Relaxed structures from a DFT study of these cases:
- Si on Ga's site with added H near the interface of pseudomorphic Al0.25Ga0.75N on GaN(0001)
- Si on Ga's site near the interface of pseudomorphic Al0.25Ga0.75N on GaN(0001)

They can include metastable forms and reference structures, such as a clean host or a free molecule. Learned potentials proposed many of the starting structures, and made any amorphous part.

A periodic cell (Al20Ga139HN160Si, charge +2), relaxed in r2SCAN:
321
Lattice="12.7344 0 0 0 11.0283 0 0 0 25.7721" pbc="T T T"
N 3.179 1.84 0.673
N 6.363 1.843 0.716
N 9.546 1.841 0.674
N 12.73 1.842 0.721
N 1.586 4.596 0.72
N 4.773 4.597 0.715
N 7.953 4.597 0.72
N 11.139 4.596 0.719
N 3.18 7.355 0.716
N 6.363 7.354 0.672
N 9.546 7.355 0.72
N 12.729 7.353 0.674
N 1.589 10.11 0.719
N 4.77 10.11 0.713
N 7.956 10.11 0.715
N 11.135 10.11 0.72
Ga 1.593 0.924 1.344
Ga 4.766 0.923 1.341
Ga 7.959 0.924 1.342
Ga 11.132 0.925 1.344
Ga 3.179 3.672 1.342
Ga 9.546 3.672 1.346
Ga 1.582 6.438 1.344
Ga 4.776 6.438 1.342
Ga 7.949 6.438 1.346
Ga 11.143 6.438 1.346
Ga 6.362 9.187 1.341
Ga 12.73 9.185 1.343
Ga 6.362 3.678 1.355
Ga 12.729 3.678 1.356
Ga 3.18 9.192 1.352
Ga 9.545 9.192 1.355
N 1.588 0.922 3.3
N 4.769 0.921 3.296
N 7.956 0.922 3.298
N 11.136 0.923 3.301
N 3.178 3.676 3.298
N 6.363 3.678 3.306
N 9.546 3.677 3.302
N 12.728 3.679 3.309
N 1.585 6.436 3.301
N 4.772 6.436 3.296
N 7.953 6.436 3.302
N 11.139 6.435 3.302
N 3.18 9.192 3.303
N 6.362 9.19 3.296
N 9.545 9.191 3.307
N 12.73 9.189 3.299
Ga 3.18 1.84 3.932
Ga 6.361 1.838 3.928
Ga 9.545 1.841 3.936
Ga 12.73 1.84 3.933
Ga 1.588 4.597 3.932
Ga 4.769 4.598 3.928
Ga 7.955 4.596 3.933
Ga 11.137 4.597 3.935
Ga 3.18 7.354 3.928
Ga 6.361 7.355 3.932
Ga 9.547 7.353 3.933
Ga 12.729 7.354 3.936
Ga 1.588 10.111 3.929
Ga 4.771 10.112 3.93
Ga 7.952 10.112 3.928
Ga 11.139 10.111 3.927
N 3.181 1.84 5.889
N 6.36 1.839 5.887
N 9.544 1.842 5.898
N 12.731 1.842 5.896
N 1.586 4.596 5.896
N 4.77 4.599 5.887
N 7.955 4.595 5.896
N 11.137 4.597 5.9
N 3.181 7.355 5.887
N 6.36 7.356 5.89
N 9.548 7.354 5.896
N 12.728 7.354 5.897
N 1.589 10.11 5.888
N 4.771 10.112 5.889
N 7.952 10.111 5.887
N 11.138 10.111 5.885
Ga 1.591 0.919 6.513
Ga 4.771 0.919 6.519
Ga 7.948 0.919 6.515
Ga 11.138 0.918 6.511
Ga 3.182 3.676 6.514
Ga 6.357 3.675 6.512
Ga 9.546 3.679 6.523
Ga 12.729 3.679 6.524
Ga 1.592 6.437 6.512
Ga 4.769 6.435 6.517
Ga 7.95 6.437 6.511
Ga 11.138 6.434 6.524
Ga 3.18 9.192 6.518
Ga 6.361 9.194 6.517
Ga 9.545 9.197 6.512
Ga 12.73 9.197 6.513
N 1.593 0.919 8.473
N 4.77 0.92 8.482
N 7.946 0.918 8.477
N 11.137 0.915 8.472
N 3.184 3.676 8.476
N 6.355 3.675 8.476
N 9.548 3.68 8.503
N 12.726 3.68 8.506
N 1.594 6.439 8.473
N 4.769 6.434 8.48
N 7.946 6.439 8.472
N 11.137 6.433 8.503
N 3.181 9.192 8.483
N 6.36 9.193 8.48
N 9.543 9.2 8.476
N 12.73 9.199 8.475
Ga 3.181 1.839 9.105
Ga 6.358 1.839 9.108
Ga 9.543 1.822 9.085
Ga 12.732 1.821 9.087
Ga 1.604 4.605 9.088
Ga 4.769 4.599 9.108
Ga 7.937 4.604 9.082
Ga 11.136 4.598 9.116
Ga 0.011 7.365 9.085
Ga 3.184 7.355 9.11
Ga 6.354 7.358 9.102
Ga 9.531 7.365 9.082
Ga 1.591 10.112 9.105
Ga 4.772 10.113 9.111
Ga 7.947 10.111 9.108
Ga 11.138 10.109 9.106
N 9.539 1.81 11.048
N 7.926 4.609 11.047
N 0.018 7.374 11.048
N 9.521 7.373 11.047
N -0.001 1.806 11.051
N 3.18 1.842 11.068
N 6.36 1.842 11.076
N 1.615 4.61 11.052
N 4.769 4.604 11.078
N 3.183 7.351 11.077
N 6.356 7.357 11.065
N 1.592 10.112 11.069
N 4.775 10.113 11.078
N 7.943 10.109 11.077
N 11.137 10.108 11.075
N 11.132 4.6 11.182
Ga 0.079 3.628 11.61
Ga 9.457 3.628 11.613
Ga 11.137 6.538 11.614
Ga 1.601 0.911 11.705
Ga 4.768 0.92 11.707
Ga 7.94 0.911 11.705
Ga 11.135 0.915 11.702
Ga 3.191 3.674 11.705
Ga 6.347 3.678 11.697
Ga 1.594 6.441 11.703
Ga 4.773 6.439 11.711
Ga 7.941 6.442 11.679
Ga 0.004 9.207 11.705
Ga 3.182 9.192 11.695
Ga 6.356 9.186 11.711
Ga 9.536 9.206 11.697
Ga 11.128 4.603 13.539
N 9.503 3.635 13.628
N 0.024 3.659 13.596
N 7.925 6.452 13.646
N 11.154 6.494 13.629
N 3.178 9.193 13.648
N 1.614 0.941 13.671
N 4.743 0.939 13.674
N 7.985 0.94 13.67
N 11.101 0.943 13.671
N 3.175 3.644 13.672
N 6.371 3.687 13.662
N 1.55 6.453 13.672
N 4.811 6.458 13.689
N 6.365 9.144 13.689
N 9.542 9.181 13.662
N 12.727 9.158 13.67
Al 3.179 1.838 14.274
Ga 6.362 1.841 14.286
Al 9.543 1.838 14.271
Ga 12.726 1.831 14.289
Ga 1.589 4.602 14.289
Ga 4.764 4.597 14.285
Ga 7.946 4.624 14.274
Al 6.379 7.345 14.272
Ga 9.519 7.348 14.274
Ga 3.18 7.359 14.284
Al 12.731 7.359 14.271
Ga 1.589 10.112 14.285
Ga 4.77 10.11 14.284
Ga 7.95 10.116 14.284
Ga 11.137 10.11 14.285
H 11.186 4.572 15.462
N 3.184 1.833 16.168
N 6.377 1.904 16.243
N 9.533 1.874 16.167
N 12.726 1.873 16.245
N 1.551 4.574 16.244
N 4.8 4.581 16.24
N 6.504 7.273 16.217
N 3.195 7.385 16.242
N 12.698 7.351 16.168
N 1.619 10.085 16.241
N 4.759 10.075 16.243
N 7.984 10.102 16.24
N 11.086 10.079 16.243
N 7.929 4.737 16.29
N 9.414 7.309 16.29
N 11.173 4.577 16.471
Al 3.184 9.19 16.85
Ga 1.599 0.913 16.855
Ga 4.774 0.925 16.852
Ga 7.955 0.932 16.858
Ga 11.123 0.925 16.858
Al 0.052 3.64 16.915
Ga 3.182 3.662 16.855
Al 6.348 3.7 16.855
Ga 9.506 3.66 16.915
Ga 1.579 6.436 16.858
Ga 4.777 6.42 16.861
Si 7.947 6.441 16.857
Ga 11.137 6.481 16.915
Ga 6.381 9.191 16.861
Al 9.52 9.198 16.856
Ga 12.728 9.194 16.858
N 7.921 6.455 18.64
N 6.364 3.683 18.732
N 3.18 9.191 18.734
N 9.541 9.19 18.733
N 1.62 0.938 18.805
N 4.742 0.94 18.8
N 7.988 0.942 18.804
N 11.101 0.941 18.805
N 3.18 3.639 18.804
N 9.537 3.641 18.835
N 0.006 3.67 18.778
N 1.551 6.454 18.805
N 4.804 6.453 18.799
N 11.166 6.462 18.835
N 6.366 9.154 18.799
N 12.728 9.154 18.805
Ga -0.001 1.832 19.44
Al 3.18 1.838 19.417
Ga 6.361 1.845 19.421
Al 9.544 1.831 19.435
Ga 1.592 4.596 19.44
Ga 4.771 4.591 19.424
Ga 7.939 4.586 19.418
Ga 11.152 4.589 19.446
Al 0.004 7.362 19.433
Ga 3.177 7.365 19.42
Al 6.354 7.359 19.39
Ga 9.548 7.374 19.418
Ga 1.595 10.107 19.422
Ga 4.762 10.11 19.419
Ga 7.958 10.114 19.425
Ga 11.134 10.109 19.423
N 3.18 1.839 21.299
N 9.546 1.839 21.31
N 6.376 7.346 21.268
N 12.732 7.355 21.309
N 6.364 1.881 21.367
N 12.729 1.873 21.381
N 1.558 4.579 21.381
N 4.804 4.578 21.367
N 7.919 4.592 21.354
N 11.171 4.578 21.382
N 3.182 7.391 21.367
N 9.533 7.388 21.354
N 1.621 10.091 21.37
N 4.741 10.09 21.365
N 7.987 10.094 21.367
N 11.103 10.09 21.369
Ga 1.597 0.922 21.989
Ga 4.765 0.924 21.983
Ga 7.959 0.925 21.988
Ga 11.131 0.922 21.993
Ga 3.181 3.667 21.989
Al 6.361 3.68 21.981
Ga 9.544 3.671 21.986
Al 12.733 3.675 21.991
Ga 1.584 6.44 21.992
Ga 4.782 6.439 21.976
Ga 7.944 6.441 21.993
Ga 11.144 6.441 21.986
Al 3.18 9.192 21.982
Ga 6.364 9.18 21.975
Al 9.544 9.193 21.982
Ga 12.731 9.187 21.989
N 1.623 0.941 23.936
N 4.737 0.941 23.931
N 7.988 0.94 23.934
N 11.102 0.94 23.938
N 3.181 3.638 23.935
N 9.543 3.639 23.932
N 6.365 3.679 23.866
N 12.73 3.678 23.875
N 1.553 6.456 23.937
N 4.809 6.457 23.925
N 7.919 6.455 23.933
N 11.17 6.457 23.932
N 6.363 9.148 23.924
N 3.179 9.192 23.868
N 9.546 9.189 23.866
N 12.729 9.153 23.936
Ga 6.362 1.845 24.541
Ga 12.731 1.843 24.545
Ga 1.584 4.594 24.545
Ga 4.777 4.596 24.539
Ga 7.949 4.594 24.546
Ga 11.141 4.595 24.543
Ga 3.181 7.359 24.54
Ga 9.546 7.359 24.546
Ga 1.593 10.109 24.543
Ga 4.768 10.108 24.537
Ga 7.957 10.107 24.539
Ga 11.133 10.108 24.544
Al 3.18 1.839 24.551
Al 9.545 1.84 24.551
Al 6.362 7.354 24.55
Al 12.73 7.355 24.551

A periodic cell (Al20Ga139HN160Si), relaxed in r2SCAN:
321
Lattice="12.7344 0 0 0 11.0283 0 0 0 25.7721" pbc="T T T"
N 0.002 1.841 0.713
N 3.186 1.839 0.668
N 6.369 1.843 0.714
N 9.553 1.841 0.668
N 1.592 4.596 0.713
N 4.78 4.596 0.713
N 7.959 4.596 0.716
N 11.146 4.596 0.713
N 0.001 7.353 0.666
N 3.186 7.355 0.712
N 6.37 7.353 0.669
N 9.553 7.355 0.715
N 1.596 10.11 0.711
N 4.776 10.11 0.712
N 7.963 10.11 0.714
N 11.143 10.11 0.712
Ga 1.599 0.923 1.339
Ga 4.772 0.923 1.34
Ga 7.966 0.924 1.341
Ga 11.139 0.923 1.34
Ga 3.186 3.671 1.339
Ga 9.553 3.672 1.343
Ga 1.589 6.438 1.339
Ga 4.782 6.437 1.342
Ga 7.956 6.438 1.344
Ga 11.15 6.437 1.342
Ga 0.002 9.186 1.338
Ga 6.369 9.185 1.341
Ga 0.002 3.677 1.351
Ga 6.369 3.678 1.354
Ga 3.185 9.192 1.35
Ga 9.553 9.192 1.353
N 1.596 0.919 3.29
N 4.777 0.92 3.292
N 7.963 0.921 3.293
N 11.143 0.92 3.292
N 0.002 3.676 3.299
N 3.187 3.674 3.291
N 6.37 3.676 3.302
N 9.553 3.674 3.295
N 1.592 6.434 3.289
N 4.78 6.434 3.294
N 7.96 6.433 3.295
N 11.147 6.434 3.294
N 0.003 9.188 3.289
N 3.185 9.19 3.297
N 6.369 9.187 3.292
N 9.554 9.189 3.299
Ga 0.004 1.836 3.927
Ga 3.185 1.837 3.93
Ga 6.369 1.837 3.93
Ga 9.554 1.838 3.934
Ga 1.595 4.596 3.927
Ga 4.777 4.594 3.931
Ga 7.962 4.595 3.933
Ga 11.144 4.594 3.931
Ga 0.004 7.353 3.931
Ga 3.185 7.352 3.927
Ga 6.37 7.352 3.935
Ga 9.553 7.351 3.931
Ga 1.593 10.109 3.929
Ga 4.777 10.109 3.927
Ga 7.96 10.109 3.925
Ga 11.147 10.108 3.927
N 0.005 1.835 5.88
N 3.184 1.835 5.882
N 6.368 1.837 5.887
N 9.555 1.837 5.888
N 1.595 4.595 5.88
N 4.778 4.592 5.886
N 7.962 4.593 5.891
N 11.144 4.592 5.887
N 6.371 7.35 5.889
N 9.552 7.35 5.887
N 0.005 7.352 5.882
N 3.184 7.351 5.88
N 1.594 10.107 5.883
N 4.776 10.106 5.88
N 7.961 10.106 5.878
N 11.147 10.106 5.88
Ga 1.594 0.915 6.519
Ga 4.774 0.914 6.513
Ga 7.961 0.913 6.51
Ga 11.151 0.914 6.513
Ga 0.006 3.671 6.513
Ga 3.183 3.672 6.513
Ga 6.37 3.674 6.522
Ga 9.553 3.674 6.522
Ga 1.595 6.431 6.518
Ga 4.773 6.433 6.511
Ga 7.962 6.43 6.523
Ga 11.149 6.433 6.51
Ga 0.004 9.188 6.519
Ga 3.185 9.188 6.52
Ga 6.369 9.192 6.513
Ga 9.554 9.192 6.513
N 1.595 0.914 8.475
N 4.771 0.911 8.469
N 7.962 0.907 8.465
N 11.154 0.911 8.468
N 0.009 3.669 8.47
N 3.182 3.669 8.469
N 6.371 3.673 8.495
N 9.554 3.672 8.492
N 1.596 6.429 8.476
N 4.771 6.433 8.465
N 7.962 6.427 8.494
N 11.153 6.434 8.465
N 0.005 9.186 8.476
N 3.185 9.186 8.479
N 6.369 9.193 8.47
N 9.555 9.193 8.472
Ga 0.006 1.832 9.108
Ga 3.185 1.833 9.107
Ga 6.367 1.815 9.087
Ga 9.557 1.815 9.082
Ga 1.597 4.593 9.107
Ga 4.761 4.6 9.09
Ga 7.963 4.589 9.114
Ga 11.162 4.6 9.086
Ga 3.183 7.349 9.113
Ga 0.008 7.351 9.109
Ga 6.354 7.358 9.086
Ga 9.569 7.357 9.088
Ga 1.594 10.107 9.111
Ga 4.776 10.105 9.111
Ga 7.96 10.101 9.11
Ga 11.151 10.105 9.11
N 6.363 1.798 11.047
N 9.56 1.798 11.039
N 11.173 4.606 11.047
N 6.345 7.365 11.044
N 9.576 7.362 11.05
N 0.003 1.831 11.071
N 3.186 1.835 11.066
N 1.597 4.596 11.07
N 4.748 4.606 11.051
N 0.005 7.348 11.07
N 3.184 7.345 11.077
N 1.592 10.107 11.072
N 4.776 10.102 11.075
N 7.958 10.098 11.078
N 11.152 10.101 11.074
N 7.965 4.586 11.158
Ga 6.288 3.623 11.607
Ga 9.638 3.619 11.608
Ga 7.959 6.514 11.609
Ga 1.596 0.914 11.707
Ga 4.764 0.904 11.709
Ga 7.963 0.908 11.699
Ga 11.156 0.903 11.708
Ga 0.018 3.669 11.694
Ga 3.172 3.668 11.707
Ga 1.593 6.43 11.711
Ga 4.774 6.436 11.71
Ga 11.153 6.435 11.704
Ga 0.008 9.183 11.709
Ga 3.181 9.185 11.698
Ga 6.362 9.191 11.715
Ga 9.561 9.194 11.702
N 6.329 3.646 13.594
N 9.599 3.61 13.611
N 0.005 3.673 13.649
Ga 7.971 4.567 13.569
N 7.932 6.467 13.612
N 1.627 0.933 13.674
N 4.751 0.929 13.679
N 7.994 0.934 13.669
N 11.112 0.927 13.678
N 3.189 3.638 13.675
N 1.563 6.449 13.681
N 11.163 6.45 13.686
N 4.825 6.451 13.692
N 0.003 9.149 13.677
N 6.374 9.134 13.696
N 3.187 9.186 13.652
N 9.551 9.171 13.67
Ga 0.005 1.832 14.286
Al 3.186 1.833 14.274
Ga 6.373 1.827 14.286
Al 9.554 1.827 14.269
Ga 1.595 4.592 14.287
Ga 4.771 4.594 14.284
Ga 11.157 4.593 14.28
Al 6.388 7.335 14.28
Ga 9.54 7.335 14.283
Al 0.001 7.353 14.277
Ga 3.186 7.353 14.287
Ga 1.595 10.106 14.287
Ga 4.776 10.101 14.287
Ga 7.962 10.108 14.287
Ga 11.148 10.1 14.289
H 7.939 4.808 15.503
N 3.189 1.834 16.171
N 6.382 1.912 16.249
N 9.539 1.873 16.169
N 12.731 1.87 16.247
N 1.562 4.579 16.248
N 4.811 4.579 16.247
N 11.172 4.58 16.244
N 6.513 7.28 16.236
N 12.71 7.352 16.176
N 1.625 10.085 16.249
N 9.407 7.317 16.314
N 3.208 7.387 16.251
N 4.762 10.079 16.251
N 7.991 10.108 16.251
N 11.094 10.074 16.251
N 7.925 4.765 16.52
Al 0.01 3.671 16.848
Ga 1.599 0.918 16.852
Ga 4.774 0.926 16.853
Ga 7.966 0.941 16.862
Ga 11.134 0.92 16.851
Ga 3.175 3.663 16.853
Al 6.316 3.678 16.909
Ga 9.61 3.662 16.906
Ga 1.586 6.438 16.852
Ga 4.784 6.422 16.87
Ga 11.146 6.423 16.87
Si 7.95 6.521 16.942
Ga 0 9.186 16.857
Al 3.188 9.191 16.853
Ga 6.384 9.207 16.868
Al 9.532 9.203 16.861
N -0.001 3.682 18.737
N 7.923 6.489 18.702
N 3.186 9.195 18.74
N 9.55 9.2 18.742
N 1.627 0.943 18.808
N 4.746 0.945 18.808
N 7.994 0.949 18.814
N 11.107 0.946 18.807
N 3.185 3.643 18.809
N 9.555 3.646 18.835
N 6.362 3.683 18.772
N 1.559 6.457 18.807
N 4.813 6.457 18.813
N 11.173 6.457 18.814
N 0 9.157 18.811
N 6.369 9.162 18.812
Ga 0.003 1.848 19.417
Al 3.183 1.842 19.416
Ga 6.365 1.84 19.436
Al 9.554 1.836 19.432
Ga 1.586 4.596 19.418
Ga 4.767 4.597 19.439
Ga 7.952 4.587 19.426
Ga 11.163 4.596 19.439
Al 0.006 7.36 19.418
Ga 3.179 7.368 19.42
Al 6.349 7.375 19.417
Ga 9.575 7.386 19.426
Ga 1.599 10.112 19.418
Ga 4.763 10.116 19.421
Ga 7.966 10.119 19.428
Ga 11.144 10.117 19.42
N 3.186 1.842 21.301
N 9.551 1.843 21.31
N 0 7.356 21.301
N 6.377 7.353 21.29
N 0 1.881 21.37
N 6.369 1.881 21.381
N 1.559 4.58 21.371
N 4.806 4.582 21.381
N 7.926 4.595 21.362
N 11.179 4.582 21.381
N 3.186 7.395 21.371
N 9.545 7.393 21.363
N 1.626 10.094 21.371
N 4.744 10.094 21.372
N 7.993 10.096 21.375
N 11.109 10.094 21.371
Ga 1.6 0.927 21.98
Ga 4.768 0.927 21.985
Ga 7.967 0.928 21.99
Ga 11.139 0.927 21.985
Al 0.004 3.678 21.985
Ga 3.181 3.67 21.985
Al 6.366 3.683 21.983
Ga 9.554 3.674 21.984
Ga 1.586 6.44 21.981
Ga 4.783 6.443 21.983
Ga 7.953 6.446 21.993
Ga 11.153 6.443 21.984
Ga 0.002 9.187 21.98
Al 3.184 9.195 21.981
Ga 6.368 9.188 21.982
Al 9.552 9.198 21.982
N 1.629 0.943 23.93
N 4.742 0.942 23.934
N 7.996 0.942 23.936
N 11.109 0.942 23.933
N 3.186 3.639 23.934
N 9.55 3.64 23.931
N 0.002 3.679 23.87
N 6.372 3.681 23.867
N 1.559 6.456 23.931
N 4.814 6.458 23.93
N 7.926 6.457 23.934
N 11.178 6.458 23.931
N 0.002 9.153 23.93
N 3.186 9.193 23.867
N 6.369 9.151 23.93
N 9.552 9.191 23.867
Ga 0.003 1.845 24.539
Al 3.185 1.84 24.547
Ga 6.369 1.847 24.54
Al 9.553 1.841 24.548
Ga 1.59 4.596 24.54
Ga 4.782 4.596 24.538
Ga 7.957 4.596 24.544
Ga 11.149 4.596 24.539
Al 0.002 7.356 24.546
Ga 3.185 7.361 24.538
Ga 9.554 7.361 24.543
Ga 1.598 10.11 24.537
Ga 4.773 10.109 24.538
Ga 7.965 10.109 24.54
Ga 11.141 10.11 24.538
Al 6.368 7.356 24.55

A periodic cell (Al20Ga139HN160Si, charge +1, net moment 1 μB), relaxed in r2SCAN:
321
Lattice="12.7344 0 0 0 11.0283 0 0 0 25.7721" pbc="T T T"
N 3.18 1.84 0.671
N 6.363 1.843 0.714
N 9.546 1.841 0.671
N 12.73 1.842 0.718
N 1.586 4.596 0.718
N 4.774 4.597 0.713
N 7.953 4.597 0.717
N 11.139 4.596 0.716
N 3.18 7.355 0.714
N 6.363 7.354 0.669
N 9.546 7.355 0.717
N 12.729 7.353 0.671
N 1.589 10.11 0.716
N 4.77 10.11 0.711
N 7.956 10.11 0.713
N 11.136 10.11 0.717
Ga 1.593 0.924 1.342
Ga 4.766 0.923 1.339
Ga 7.959 0.924 1.34
Ga 11.132 0.924 1.343
Ga 3.18 3.672 1.341
Ga 9.546 3.672 1.344
Ga 1.582 6.438 1.342
Ga 4.776 6.438 1.341
Ga 7.949 6.438 1.344
Ga 11.143 6.438 1.344
Ga 6.362 9.186 1.34
Ga 12.73 9.185 1.341
Ga 6.362 3.678 1.353
Ga 12.73 3.678 1.355
Ga 3.18 9.192 1.351
Ga 9.545 9.192 1.354
N 1.588 0.922 3.296
N 4.769 0.921 3.292
N 7.956 0.922 3.294
N 11.135 0.923 3.297
N 3.178 3.676 3.295
N 6.362 3.678 3.303
N 9.546 3.677 3.298
N 12.728 3.679 3.305
N 1.585 6.436 3.297
N 4.772 6.436 3.293
N 7.952 6.436 3.298
N 11.139 6.435 3.298
N 3.18 9.193 3.3
N 6.362 9.191 3.293
N 9.545 9.191 3.303
N 12.73 9.189 3.295
Ga 3.18 1.84 3.931
Ga 6.361 1.838 3.928
Ga 9.545 1.841 3.935
Ga 12.73 1.84 3.931
Ga 1.588 4.597 3.931
Ga 4.769 4.599 3.928
Ga 7.955 4.597 3.932
Ga 11.137 4.598 3.934
Ga 3.18 7.354 3.928
Ga 6.361 7.355 3.932
Ga 9.546 7.353 3.932
Ga 12.729 7.354 3.935
Ga 1.587 10.111 3.928
Ga 4.771 10.112 3.93
Ga 7.952 10.112 3.928
Ga 11.139 10.111 3.926
N 3.181 1.84 5.885
N 6.36 1.839 5.883
N 9.543 1.842 5.893
N 12.73 1.842 5.891
N 1.586 4.596 5.891
N 4.769 4.599 5.883
N 7.954 4.596 5.891
N 11.137 4.598 5.895
N 3.18 7.356 5.883
N 6.359 7.356 5.886
N 9.547 7.354 5.891
N 12.727 7.354 5.893
N 1.588 10.111 5.884
N 4.77 10.112 5.886
N 7.951 10.112 5.883
N 11.137 10.111 5.881
Ga 1.591 0.92 6.513
Ga 4.77 0.92 6.52
Ga 7.948 0.919 6.515
Ga 11.137 0.918 6.511
Ga 3.182 3.677 6.514
Ga 6.357 3.676 6.513
Ga 9.546 3.679 6.523
Ga 12.728 3.679 6.524
Ga 1.591 6.437 6.512
Ga 4.769 6.435 6.517
Ga 7.949 6.438 6.511
Ga 11.137 6.434 6.523
Ga 3.18 9.192 6.519
Ga 6.36 9.194 6.518
Ga 9.544 9.197 6.512
Ga 12.73 9.197 6.513
N 1.593 0.919 8.471
N 4.77 0.92 8.479
N 7.946 0.918 8.474
N 11.137 0.915 8.469
N 3.183 3.676 8.473
N 6.355 3.675 8.473
N 9.547 3.68 8.497
N 12.726 3.68 8.501
N 1.593 6.439 8.469
N 4.769 6.434 8.477
N 7.946 6.44 8.469
N 11.137 6.434 8.498
N 3.181 9.192 8.481
N 6.359 9.194 8.477
N 9.543 9.201 8.473
N 12.73 9.2 8.472
Ga 3.18 1.84 9.107
Ga 6.358 1.839 9.11
Ga 9.542 1.823 9.086
Ga 12.732 1.822 9.089
Ga 1.603 4.605 9.089
Ga 4.768 4.599 9.11
Ga 7.937 4.604 9.083
Ga 11.136 4.598 9.117
Ga 0.01 7.365 9.086
Ga 3.183 7.356 9.111
Ga 6.354 7.359 9.103
Ga 9.531 7.365 9.083
Ga 1.59 10.113 9.106
Ga 4.771 10.113 9.113
Ga 7.947 10.112 9.109
Ga 11.137 10.109 9.107
N 9.538 1.811 11.046
N 12.733 1.807 11.05
N 7.925 4.609 11.046
N 0.018 7.374 11.047
N 9.521 7.374 11.046
N 3.179 1.842 11.068
N 6.359 1.842 11.076
N 1.614 4.61 11.051
N 4.768 4.604 11.077
N 3.182 7.352 11.077
N 6.355 7.357 11.065
N 1.591 10.112 11.069
N 4.774 10.113 11.078
N 7.942 10.11 11.077
N 11.136 10.109 11.075
N 11.131 4.601 11.174
Ga 0.076 3.63 11.613
Ga 9.459 3.63 11.616
Ga 11.137 6.535 11.616
Ga 1.6 0.912 11.707
Ga 4.767 0.921 11.709
Ga 7.94 0.912 11.706
Ga 11.135 0.916 11.704
Ga 3.19 3.675 11.707
Ga 6.347 3.679 11.699
Ga 1.592 6.441 11.705
Ga 4.772 6.439 11.713
Ga 7.941 6.442 11.68
Ga 0.003 9.207 11.706
Ga 3.181 9.192 11.697
Ga 6.355 9.186 11.713
Ga 9.536 9.206 11.698
N 9.501 3.633 13.63
N 0.027 3.658 13.598
Ga 11.128 4.603 13.557
N 7.924 6.453 13.648
N 11.155 6.497 13.631
N 3.179 9.193 13.65
N 1.616 0.94 13.674
N 4.743 0.939 13.677
N 7.985 0.939 13.673
N 11.101 0.943 13.674
N 3.177 3.643 13.675
N 6.37 3.688 13.664
N 1.55 6.453 13.675
N 4.811 6.458 13.692
N 6.364 9.143 13.692
N 9.542 9.182 13.664
N 12.728 9.158 13.673
Al 3.179 1.838 14.275
Ga 6.363 1.842 14.287
Al 9.542 1.838 14.272
Ga 12.727 1.832 14.29
Ga 1.589 4.602 14.29
Ga 4.764 4.597 14.287
Ga 7.946 4.624 14.276
Al 6.378 7.345 14.274
Ga 9.519 7.349 14.276
Ga 3.18 7.359 14.285
Al 12.731 7.36 14.273
Ga 1.589 10.112 14.287
Ga 4.77 10.11 14.286
Ga 7.95 10.116 14.286
Ga 11.137 10.109 14.287
H 11.187 4.571 15.473
N 3.184 1.833 16.171
N 6.377 1.905 16.247
N 9.533 1.874 16.17
N 12.726 1.872 16.25
N 1.552 4.574 16.249
N 4.799 4.581 16.244
N 6.503 7.273 16.22
N 3.195 7.385 16.247
N 12.699 7.351 16.171
N 1.619 10.085 16.246
N 4.758 10.075 16.247
N 7.983 10.101 16.245
N 11.086 10.078 16.247
N 7.928 4.739 16.296
N 9.411 7.31 16.296
N 11.174 4.577 16.483
Ga 1.599 0.913 16.856
Ga 4.774 0.925 16.852
Ga 7.955 0.932 16.858
Ga 11.123 0.925 16.858
Al 0.053 3.639 16.918
Ga 3.182 3.662 16.855
Al 6.348 3.7 16.856
Ga 9.504 3.66 16.916
Ga 1.579 6.436 16.858
Ga 4.778 6.421 16.861
Si 7.946 6.441 16.859
Ga 11.136 6.483 16.916
Al 3.184 9.19 16.851
Ga 6.38 9.191 16.861
Al 9.52 9.197 16.857
Ga 12.728 9.193 16.858
N 7.921 6.455 18.645
N 6.364 3.683 18.735
N 3.181 9.191 18.737
N 9.542 9.191 18.736
N 1.622 0.937 18.809
N 4.742 0.94 18.804
N 7.989 0.942 18.808
N 11.101 0.941 18.81
N 3.181 3.639 18.808
N 9.538 3.64 18.84
N 0.008 3.669 18.783
N 1.552 6.453 18.809
N 4.805 6.452 18.803
N 11.167 6.462 18.84
N 6.366 9.153 18.803
N 12.729 9.153 18.809
Ga 0 1.831 19.44
Al 3.18 1.837 19.418
Ga 6.362 1.845 19.421
Al 9.545 1.831 19.435
Ga 1.593 4.596 19.44
Ga 4.772 4.591 19.424
Ga 7.939 4.586 19.418
Ga 11.152 4.589 19.445
Al 0.004 7.361 19.434
Ga 3.177 7.364 19.42
Al 6.354 7.359 19.391
Ga 9.548 7.374 19.418
Ga 1.596 10.107 19.421
Ga 4.762 10.109 19.418
Ga 7.959 10.114 19.424
Ga 11.134 10.108 19.422
N 3.181 1.839 21.301
N 9.546 1.839 21.311
N 6.376 7.346 21.27
N 12.732 7.354 21.311
N 6.365 1.881 21.369
N 12.73 1.872 21.384
N 1.558 4.579 21.384
N 4.804 4.578 21.369
N 7.919 4.592 21.356
N 11.172 4.578 21.384
N 3.183 7.391 21.369
N 9.533 7.388 21.356
N 1.622 10.09 21.372
N 4.741 10.09 21.367
N 7.987 10.093 21.369
N 11.103 10.089 21.371
Ga 1.598 0.922 21.988
Ga 4.766 0.924 21.981
Ga 7.959 0.925 21.987
Ga 11.131 0.921 21.992
Al -0.001 3.675 21.99
Ga 3.181 3.667 21.988
Al 6.361 3.68 21.98
Ga 9.544 3.671 21.985
Ga 1.585 6.439 21.99
Ga 4.782 6.439 21.974
Ga 7.945 6.441 21.992
Ga 11.145 6.441 21.984
Al 3.181 9.191 21.981
Ga 6.364 9.18 21.974
Al 9.544 9.193 21.981
Ga 12.731 9.186 21.987
N 1.624 0.94 23.936
N 4.738 0.94 23.93
N 7.989 0.94 23.934
N 11.102 0.94 23.938
N 3.182 3.637 23.935
N 9.543 3.639 23.931
N 6.366 3.679 23.865
N 12.73 3.677 23.875
N 1.554 6.455 23.937
N 4.81 6.456 23.924
N 7.92 6.455 23.933
N 11.171 6.457 23.931
N 6.364 9.147 23.924
N 3.18 9.192 23.867
N 9.546 9.189 23.866
N 12.73 9.153 23.935
Al 3.181 1.839 24.549
Ga 6.363 1.845 24.539
Al 9.545 1.84 24.549
Ga 12.731 1.843 24.543
Ga 1.585 4.594 24.543
Ga 4.777 4.596 24.538
Ga 7.95 4.594 24.544
Ga 11.142 4.595 24.541
Ga 3.182 7.359 24.539
Al 6.362 7.354 24.549
Ga 9.547 7.359 24.544
Al 12.73 7.354 24.549
Ga 1.593 10.108 24.541
Ga 4.768 10.107 24.536
Ga 7.958 10.106 24.538
Ga 11.133 10.107 24.543
